[r2SCAN] Ta2Nb4C3 in Cm, neutral Nb vacancy defect (Vac_Nb) (site 4 of 4), relative to the pure elements, supercell of 27 atoms (remark: doubtful: it includes the strain energy of another functional's geometry): formation enthalpy = 4.84 eV
[PBE] chalcopyrite zinc silicon arsenide in I-42d, neutral Zn antisite on the Si site (Zn_Si), 32-atom supercell, -1% in-plane biaxial strain, (001)-oriented in the ordered crystal's frame, pure-element reservoirs (remark: doubtful: it includes the strain energy of another functional's geometry): formation enthalpy = 0.85 eV
[EAM (force field)] W2Mo in Fmmm: volume = 15.8 Å^3/atom
[HSE06@PBE] MgZn2S2Se (11-20) surface in P3m1, slab thickness = 7.9 Å: calculated energy gap = 3.47 eV
[PBE+D3(BJ)] Mo3Se2S4 in P1 (remark: doubtful): m_e* = 1.00 m0
[HSEsol] InGaBP3 in P3m1: calculated energy gap = 0.90 eV
[PBEsol] δ′-niobium nitride (10-10) surface in P63/mmc, slab thickness = 7.7 Å (remark: doubtful: it includes the strain energy of another functional's geometry): surface energy γ = 2.58 J/m2
[r2SCAN] GaAlPSb in R3m (remark: doubtful): density of states within about 0.2 eV of the Fermi energy = 0.013 states/eV per atom